Computed values

When Sc3P (scandium phosphide) [Pnma] (r2SCAN-relaxed structure, c < a < b) is calculated with HSE06 + Boltzmann transport with a constant relaxation time (remark: the same calculation in r2SCAN missed its lab check on Hall coefficients for a constant mean free path; the mean Hall coefficient's sign depends on the scattering that is assumed), the ordinary R_H at 295 K (H ∥ a, low-field limit, negative if electron-like) is 19.9 ×10⁻¹⁰ m³/C, the weak-field ordinary Hall coefficient at 295 K with the magnetic field along the b axis is -10.2 ×10⁻¹⁰ m³/C, the ordinary Hall coefficient R_0 in the low-field limit (T = 295 K, H ∥ c, negative for electrons) is 39.0 ×10⁻¹⁰ m³/C and the orientationally averaged weak-field ordinary Hall coefficient at 295 K is 16.2 ×10⁻¹⁰ m³/C.
We ran ωB97M-V//ωB97X-D3(BJ) on gaseous W(CO)4(NCMe) (name: (acetonitrile)tetracarbonyltungsten) and found that its W(5d) character of the hole left by vertical ionisation is 60 %, its O(2p) character of the hole left by vertical ionisation is 21 %, its C(2p) character of the hole left by vertical ionisation is 16 % and its root-mean-square radius of the orbital emptied on vertical ionisation is 1.9 Å.
We ran r²SCAN molecular dynamics on the recoil ejection of F from the surface of surface obtained by adding 8.4 F atoms per nm² to the bare (100) face of TiN (single recoil event of 6.553 eV, outermost F knocked outward at 0° to the surface normal, 1 F-Ti bond to the substrate, 0.71 nm² supercell at 0 K) and found that its surface-normal KE of F (t = 6.92 fs) is 4.94 eV, its surface-normal KE of F (t = 15.3 fs) is 3.11 eV, its surface-normal KE of F (t = 24.01 fs) is 2.06 eV, its surface-normal KE of F (t = 36.91 fs) is 1.39 eV and its surface-normal KE of F (t = 52.22 fs) is 1.06 eV.
When the gas-phase reaction Al(CH3CH(CH3)O)(CH3)2 + Si(NH2)4 → Al(NHSi(NH2)3)(CH3CH(CH3)O)(CH3) + CH4 (second reactant: a molecular model of an amino group; surface modeled: silicon nitride) is calculated with ωB97M-V//ωB97X-D3(BJ) (remark: not checked against measurements), the activation enthalpy ΔH‡ at 298 K for the singlet pathway from isolated reactants is 11.6 kJ/mol.
When the aqueous cleavage of the Sn-O bond of Sn(CH3)(OH)2-OSn(OH)2CH3 (a cluster model of a tin-oxo resist) by F⁻ (microsolvated by 3 extra waters, 1 mol/L etchant, metal binds the entering ligand first) is calculated with r²SCAN-D4/SMD//B3LYP-D4 (remark: this method missed its lab check; the change with temperature is unreliable; the metal has fewer neighbors than in many solids, so may react far more easily than its film; the metal may hold too few waters; ωB97M-V's barriers on metals are below measured ones; forms with a further bridge, which can be much lower, were left out), the base-10 logarithm of the per-bond Eyring rate in s⁻¹ at 80 °C and an etchant concentration of 1 mol L⁻¹ is 7.7.
We ran PBEsol ΔSCF on r²SCAN+rVV10 geometries on a C atom (in a molecule with no bond to the surface; bonded to 3 C and Ru; one of 2 alike) of intact adsorbed Ru(EtCp)2 on pristine NiAl(110) (surface concentration Γ = 1.08 nm⁻²) (remark: not checked against measurements; the hole is probably overscreened in this small cell) and found that its core-level C 1s binding-energy shift (relative to C bonded to 3 C and Ru in gaseous Ru(EtCp)2, after adding the adsorbate-free surface's work function) is -0.51 eV.
We ran r²SCAN+rVV10 on the reaction HfCp(NMe2)3 → C11H22HfN3* + H* (by C-H scission; HfCp(NMe2)3 = (cyclopentadienyl)tris(dimethylamido)hafnium) on bare molybdenum(110) (cell footprint 1.12 nm²) (remark: this method missed its lab check on barriers; crowded by its periodic images) and found that its E_a from the adsorbed state is 0.43 eV and its ΔE_TS (vs. separated reactants) is -2.88 eV.
When wurtzite GaN alloyed with Ca and Ti at 16.7% and 16.7% of the cation sites, respectively (film orientation (0001), -2% biaxial strain, Ga32Ca8Ti8N48 simulation cell, one quasi-random structure) is calculated with LDA (remark: not checked against measurements), the clamped static relative permittivity perpendicular to the c axis is 11.69 and the ε_33^S (static) is 13.62.
We ran r²SCAN+rVV10 on the reaction O-H* + Hf(NMe2)4 → O-Hf(NMe2)3* + HNMe2 (Hf(NMe2)4 = tetrakis(dimethylamido)hafnium) at a full inhibitor layer of trichloro(propyl)silane (bound by Si(nPr)Cl3 + H* → SiC3H7Cl2* + HCl; 2.5 per nm²) on a-HfO2 slab with 6.7 surface OH per nm² (cell footprint 1.19 nm²) (remark: a surface atom is drawn up, over an unknown barrier; an unconfirmed saddle; one patch of a glass that a learned potential made) and found that its length of the reacting H–N bond in the transition-state structure is 2.04 Å, its length of the reacting Hf–O bond in the transition-state structure is 2.41 Å, its length of the reacting O–H bond in the transition-state structure is 0.98 Å and its length of the reacting Hf–N bond in the transition-state structure is 2.10 Å.
When an In atom (bonded to 6 O at 2.11 to 2.30 Å) (the higher in coupling of 2 such) in amorphous oxide with a metal composition of In:Ga:Zn = 10:1:1 (pristine, quenched model 3) is calculated with r²SCAN (remark: such values missed their lab check, which had only other elements; a learned potential made the glass), the ¹¹⁵In quadrupole coupling C_Q (eQV_zz/h) is 159 MHz and the EFG asymmetry parameter η is 0.76.
We ran r²SCAN+rVV10 on wurtzite GaN with Zn on 16.7% of the cation sites and Ge on 16.7% of the cation sites (stress-free, one quasi-random Ga32Zn8Ge8N48 cell) and found that its cell volume normalised by the number of cation sites is 22.70 Å^3, its ratio of lattice constants c/a is 1.630 and its internal parameter u averaged over the cell is 0.3762.
We ran rev-vdW-DF2//r²SCAN+rVV10 on the reaction Ca* + 2 F* + Al(CH3)3(g) → Ca vacancy + CaF(CH3)(g) + AlF(CH3)2(g) at a top Ca atom (originally bonded to 7 F) on CaF2(111) (1.52 nm² cell) (remark: r2SCAN+rVV10 missed its lab check on which materials etch) and found that its overall reaction energy per removed atom is 6.51 eV.